Calculated properties

Within HSE06, Si on N's site in beta-Si3N4 (space group P63/m) (charge +2, spin 1/2, on the N site with 3 Si at a mean 1.73 Å, about C1 symmetry, nucleus: Si with 3 N at 1.70 to 1.72 Å and 1 Si at 2.22 Å, 2.22 Å from the atom with the most spin) is found to have a net spin within the atom's Voronoi cell of 0.033 electrons, an atomic s spin population ρ_s (PAW sphere) of 0.002 electrons, an integrated p spin density inside the atomic PAW sphere of 0.011 electrons and a N_d↑ − N_d↓ in the atom's PAW sphere of 0.006 electrons.
A surface O atom (bonded to Si, and to Al of the adsorbate; 2.2 Å below the adsorbate-free surface's top heavy atom) beside reacted AlMe3 (split into C2H6Al (on O) and CH3 (on Si)) on amorphous SiO2 with 4.1 OH per nm² (coverage 0.69 per nm²) was studied in HSE06 ΔSCF on r2SCAN+rVV10 geometries (remark: its lab check passed, but had no case like this; one small patch, and a learned potential made the glass; the surface is metastable, as it has a lower form; other products may be lower), where its O 1s binding energy (referenced to the vacuum level of the adsorbate-free surface, calibrated to one measured line) equals 536.56 eV and its binding energy offset of the oxygen 1s photoemission peak from the substrate's own peak equals -1.61 eV.
Within RPBE, CsCl-type RhMg (remark: not checked against measurements) is found to have a square of the Drude plasma energy, (ħω_p)² of 44.0 eV².
Within CCSD(T)//ωB97X-D3(BJ), gaseous SeMe(vinyl) (name: methyl(vinyl)selenium) (remark: not checked against measurements) is found to have an ionisation energy (vertical) of 8.26 eV and an adiabatic ionisation energy of 8.14 eV.
The reaction Si-H + H2 → Si-H + H2 of one molecule with one Si-H bond in amorphous Si₄₀C₄₄H₆₀ (SiC:H, [H] = 42 at.%) (minimum over the sampled bonds of this type) was studied in r2SCAN+rVV10 (remark: barely checked against measurements; the glass is a bond-switching model; probably about 0.2 eV too low, to judge by coupled cluster on molecules), where its ΔE‡ (relative to the separated gas molecule and glass) equals 2.26 eV.
An O atom (bonded to 1 Si at 1.61 Å and 1 Hf at 1.98 Å with an angle of 124°; 3.6 Å from the defect's centre; 0.1 Å into the amorphous SiO2 from the interface) at an O vacancy (charge -2; 1.8 Å into the monoclinic HfO2 from the interface) in a stack of m-HfO₂(001) on a-SiO₂ was studied in r2SCAN ΔSCF on HSE06 geometries (remark: atoms' shifts narrowly missed their lab check; one small model of the interface; includes this model's interface dipole), where its shift in the oxygen 1s binding energy from its average in the interior of the monoclinic HfO₂ in the structure without the defect equals -0.38 eV.
Within optB88-vdW//rev-vdW-DF2, the reaction Co(cyclo[C(CHCH3)CHCHCHCH])(EtCp)* → Co(EtCp)* + cyclo[C(CHCH3)CHCHCHCH]* on Co(0001) (remark: this method puts whole depositions too far uphill) is found to have a reaction energy E_rxn, non-interacting separate adsorbates of -0.96 eV.
Within LAK ΔSCF on r2SCAN geometries, an In atom (with a share of the trapped electrons; neighbours O at 2.15, 2.22, 2.26, 2.27 and 2.30 Å; nearest metal In at 2.81 Å; 2.7 Å from the defect) at interstitial H (charge -1; as a hydroxyl; nearest metals Zn at 2.3 Å, Ga at 2.5 Å, In at 2.7 Å, In at 2.7 Å and In at 2.7 Å) in In-Ga-Zn oxide (amorphous, 3:2:1 metal atomic ratio) (remark: not checked against measurements; a learned potential made the glass; it may ionize in a larger cell; metals trap two of the electrons, and in HSE06 such forms are almost never as stable as charge +1; includes a lasting rearrangement of the glass; without the cell's charged background, about 0.2 eV higher per unit of positive charge) is found to have a XPS chemical shift ΔE_b of the In 3d level relative to its mean in the defect-free film of -0.52 eV.
the gas-phase reaction Nb(SiMe3)F4 → NbF4 + SiMe3 was studied in a collision-limit estimate on ωB97M-V//PBE0-D3(BJ) (remark: not checked against measurements), where its log10 of an upper bound on the high-pressure rate constant in s⁻¹ at 200 °C equals -2.9, its log10 of an upper bound on the high-pressure rate constant in s⁻¹ at 300 °C equals 0.9 and its log10 of an upper bound on the high-pressure rate constant in s⁻¹ at 400 °C equals 3.6.
An In atom (bonded to 6 O; 3.15 Å from the defect) at interstitial H (charge -1; as H on metal; nearest metals In at 1.8 Å, Zn at 1.9 Å, Zn at 2.1 Å, Zn at 2.3 Å and In at 3.2 Å) in a-InGaZnO₄ cooled at a rate of 3 × 10¹² K/s was studied in LAK on r2SCAN geometries (remark: such values missed their lab check, which had only other elements; a learned potential made the glass; usually not the lowest form at this charge; includes a lasting rearrangement of the glass), where its quadrupole coupling constant C_Q of ¹¹⁵In equals -167 MHz.
Within HSE06, a near-interface N dangling bond with two N-Si back bonds in a nitrided-SiO₂/Si(110) stack (0.3 Å into the amorphous SiO2 from interface 2, total charge +1, reaction: N-H + H in a bond of the channel → bare N + H2) (remark: one path at one site in one model; a route with other bond changes is lower; not checked against measurements) is found to have an E_a (forward) of 2.35 eV.
thermal ALD of CoSi on Co/Si-terminated CoSi(100) from Co(acac)2, then SiH4 (doses: 10 Pa for 2 s then 100 Pa for 10 s, with 5 s purges, acac: acetylacetonate) was studied in a mean-field microkinetic model on RPBE//rev-vdW-DF2 (worse than guessing on published processes) (remark: this model missed its lab check; growth from the precursor alone may be false; the model has no sink for the precursor's carbon, so any that stays limits growth; no growth of CoSi; that may be false, as this functional puts deposition too far uphill), where its net Co GPC at 400 °C equals 0.00 atoms/nm² and its net Si GPC at 400 °C equals 0.00 atoms/nm².
Within harmonic transition-state theory on optB88-vdW//rev-vdW-DF2, the decomposition of surface-bound RuO₄ to surface-bound RuO₃ and oxygen adatom on Ru(101̄5) (remark: the same calculation in rev-vdW-DF2 missed its lab check on barriers; it probably has a faster way to split) is found to have a base-10 logarithm of the forward reaction rate constant in s⁻¹ at 200 °C of 11.9, a base-10 logarithm of the forward reaction rate constant in s⁻¹ at 300 °C of 12.1, a base-10 logarithm of the forward reaction rate constant in s⁻¹ at 400 °C of 12.2, a log10 of the reverse rate constant in s⁻¹ at 300 °C, per site at unit coverages of 3.8 and a log10 of the reaction probability per incident gas molecule at 300 °C of 0.0.
the reaction Ir(CH2CHCHCH2)(Cp)* + O* → Ir(cyclo[CCHCHCHCH])(CH2CHCHCH2)* + OH* on Ir(111) was studied in r2SCAN+rVV10//rev-vdW-DF2 (remark: the same calculation in rev-vdW-DF2 missed its lab check; a lower path, on which other bonds change too, may exist), where its transition-state energy relative to the separately adsorbed reactants equals 0.87 eV.
Ti-doped monoclinic Hf₀.₅Zr₀.₅O₂ (P21/c) with 6.25% of cation sites substituted (cell and ions relaxed to zero stress, single Hf₁₅Zr₁₅Ti₂O₆₄ SQS cell) was studied in r2SCAN+rVV10 (remark: not checked against measurements), where its mean high-frequency relative permittivity equals 4.85.
Within rev-vdW-DF2, the band of the Si-Cl stretch of Cl bonded to Si (mixed with the motion of the slab's own bonds; one mode per cell) at the reacting site after the step HfCl4 → HfCl3* + Cl* on bare Si(100), with buckled dimers (p(2×2)) (1.2 nm² cell) (remark: the product may have lower forms) is found to have a d_avg of the bonds involved in the stretching mode of 2.095 Å.